H interstitial in amorphous In-Ga-Zn-O (In:Ga:Zn = 2:2:1), Fermi energy at E_C, chemical potential set by ½H₂
functional: HSE06 (relaxed in HSE06)
remark: a learned potential made the glass; not checked against measurements
standard deviation over sites of the formation energy (charge +1): 0.25 eV
standard deviation over sites of the formation energy (charge -1, counting only the hydride at -1): 0.40 eV

clean molybdenum (110) versus OH-terminated amorphous SiO₂ (4.1 OH/nm²), initial uptake of MoCl5 after the inhibitor pinacolborane (100 Pa; a full layer wherever it stays), precursor partial pressure 10 Pa
functional: transition-state theory on rev-vdW-DF2//r2SCAN+rVV10 (no better than guessing on published processes)
remark: this method missed its lab check on sticking probabilities; first steps on ideal surfaces, not a film's selectivity; one patch of a glass that a learned potential made; the limits are for a further step that takes 1 s or no time; the slab has a lower form; this approach missed its lab check on selectivity; uptake on Mo(110) is rough; uptake on SiO2 is rough
lower limit of log10 of the uptake rate on Mo(110) over that on SiO2 (250 °C): -3.6
lower limit of log10 of the uptake rate on Mo(110) over that on SiO2 (550 °C): -5.1
upper limit of log10 of the uptake rate on Mo(110) over that on SiO2 (250 °C): 2.0
upper limit of log10 of the uptake rate on Mo(110) over that on SiO2 (550 °C): -2.5

LaAu₂ in P6/mmm, at the r2SCAN equilibrium geometry
functional: r2SCAN with spin–orbit coupling
remark: the lattice has imaginary phonons at 295 K in one or more functionals
ballistic conductance per area (across the (0001) plane): 0.413 ×10¹⁵ S/m²
ballistic conductance per area (across the (10-10) plane): 0.600 ×10¹⁵ S/m²
ballistic conductance per area (across the (11-20) plane): 0.612 ×10¹⁵ S/m²
ballistic conductance per area (across the (10-11) plane): 0.536 ×10¹⁵ S/m²

reduced-density amorphous SiO₂, one HCl molecule, solute at rest in its lowest-energy site in one amorphous cell, centred 3.21 Å from the nearest atom of the solute-free host, minimum solute–host separation r(H–O) = 1.95 Å
functional: r2SCAN+rVV10
remark: the glass is a bond-switching model
Bader charge of the molecule: -0.01 e
bond length in the molecule: 1.292 Å
largest displacement of an atom of the glass: 0.04 Å
strain energy of the glass: 0.02 eV

Si, nearest-neighbor Hᵢ–V_Si pair, charge 0, spin 1/2, about Cs symmetry, nucleus: Si with 4 Si at 2.36 Å, 5.9 Å from the atom with the most spin, mean of 2 alike
functional: r2SCAN on HSE06 geometries
net spin on the atom (in its Voronoi cell): 0.017 electrons

polycrystalline CsCl-prototype RuAl wire with a 1-nm nonconductive liner, trench twice as deep as wide, 295 K, diffuse walls, grain length a third of the conductor's width
functional: PBEsol + a Boltzmann-Landauer line model
remark: not checked against measurements; some of the line model's inputs missed their lab checks; the grain boundaries' resistance may not be converged; a grain boundary is taken without spin, though a magnetic state lies lower; another form of a grain boundary would change it
resistance per length (12 nm wide trench): 2290 Ω/μm

clean (110) surface of molybdenum, reaction [C6H6N]* + Mo(NtBu)2(NMe2)2 → NMe2* + [C6H6N]Mo(NtBu)2(NMe2)* (Mo(NtBu)2(NMe2)2 = bis(tert-butylimido)bis(dimethylamido)molybdenum) at a full inhibitor layer of aniline (bound by aniline → C6H6N* + ½ H2; 2.6 per nm²), less one molecule per cell,, 1.54 nm² supercell
functional: r2SCAN+rVV10
remark: not checked against measurements; an unconfirmed saddle
transition-state energy (relative to the separated reactants): -0.93 eV
activation barrier (from the adsorbed state): 0.22 eV

bare W(100), one impact of a neutral 25 eV He atom, incident along the normal, on a line that passes 0.46 Å from W at the top and 1.80 Å from W 1.5 Å below the top, slab at 0 K, depths below the host's highest atom, negative above it
functional: r2SCAN molecular dynamics
remark: one trajectory, not a mean
kinetic energy of the slab (at 0.4 fs): 0.00 eV
kinetic energy of the slab (at 2.2 fs): 0.00 eV
kinetic energy of the slab (at 4.1 fs): 0.00 eV
kinetic energy of the slab (at 6 fs): 0.00 eV
kinetic energy of the slab (at 8.5 fs): 0.32 eV
kinetic energy of the slab (at 11 fs): 1.35 eV

gas-phase reaction Ru(dmbd)(CO)2 + SiH3NHSiH3 → RuH(N(SiH3)2)(dmbd)(CO)2, second reactant: a molecular model of an imide bridge; surface modeled: silicon nitride; dmbd: 2,3-dimethylbutadiene
functional: r2SCAN-D4//ωB97X-D3(BJ)
remark: not checked against measurements
activation enthalpy at 298 K (from separated reactants, singlet path): 51.2 kJ/mol

amorphous In-Ga-Zn-O (In:Ga:Zn = 1:3:6), Zn atom (bonded to 5 O; 2.45 Å from the defect) at interstitial H (charge +1; as a hydroxyl; nearest metals Zn at 2.5 Å, Zn at 2.5 Å, Zn at 2.5 Å, In at 2.6 Å and Zn at 3.1 Å)
functional: DFT (r2SCAN)
remark: not checked against measurements; a learned potential made the glass; without the cell's charged background, about 0.2 eV higher per unit of positive charge; with the core hole its sign may differ
initial-state Zn 1s binding-energy shift (relative to its element's mean in the defect-free film): -0.05 eV
initial-state Zn 1s binding-energy shift (relative to the same atom without the defect): 0.03 eV

AlN(10-10), with one NH2 on each top Al and one H on each top N, after replacing 4.3 NH2 per nm² by F, reaction NH2(surface) + HF(g) → F(surface) + NH3(g), 0.93 nm² surface cell
functional: HSE06//r2SCAN+rVV10
remark: not checked against measurements
mean reaction energy (from zero up to this coverage): -1.38 eV
mean reaction energy (from 2.2 per nm² up to this coverage): -1.28 eV

amorphous InGaZnO4 of low density (5.24 g/cm³), O atom (bonded to 2 Ga and 1 Zn at 1.86 to 1.96 Å), defect-free, quenched sample 8
functional: LAK on r2SCAN geometries
remark: such values missed their lab check; a learned potential made the glass
quadrupole coupling C_Q of ¹⁷O: 4.57 MHz